DFT results

With HSE06 on r2SCAN+rVV10 geometries, we obtain for ZrO2 (polar orthorhombic Pca2₁) doped with Ba on 6.25% of the cation sublattice and charge-balanced by vacancies on 3.12% of O sites (film orientation (001), biaxial strain 0%, one Zr30Ba2O62 SQS, switching path: uniform, via tetragonal) (remark: not checked against measurements; the tetragonal structure is distorted; the reversed state isn't stable) an energy barrier to the tetragonal phase of 30.1 meV per formula unit.

With HSE06 on r2SCAN+rVV10 geometries, we obtain for polar orthorhombic (Pca21) HfO2 with Eu on 18.8% of the cation sites and compensating vacancies on 4.69% of the O sites (stress-free, one quasi-random Hf26Eu6O61 cell, uniform polarization reversal through the tetragonal structure) (remark: not checked against measurements; the polar phase is strongly distorted; a more distorted form of the stress-free polar phase is lower; the tetragonal structure is distorted; the reversed state isn't stable) an energy barrier to the tetragonal phase of 3.6 meV per formula unit.

With r2SCAN+rVV10, we obtain for polar orthorhombic (Pca21) Hf0.5Zr0.5O2 with Y on 6.25% of the cation sites and P on 6.25% of the cation sites (stress-free, one quasi-random Hf14Zr14Y2P2O64 cell, uniform polarization reversal through the tetragonal structure) (remark: not checked against measurements; the band's highest image may be no saddle; the tetragonal structure is distorted; the reversed state isn't stable) an energy barrier to the tetragonal phase of 38.6 meV per formula unit.